According to HSE06-D3(BJ)//r²SCAN+rVV10, the reaction O-[C3H9Si]* + MoO2Cl2 → O-MoOCl2(O[C3H9Si])* at a full inhibitor layer of (dimethylamino)trimethylsilane (bound by SiMe3(NMe2) + H* → SiC3H9* + C2H7N; 2.5 per nm²) on α-cristobalite SiO2(101) with 4.9 Q³ silanols per nm² (1.63 nm² cell) (remark: not checked against measurements) has a transition-state level, with the zero of energy at the separated reactants of 1.43 eV, a barrier height measured from the adsorbed state of 1.97 eV and an adsorbed-product state energy with respect to the isolated reactants of -0.57 eV.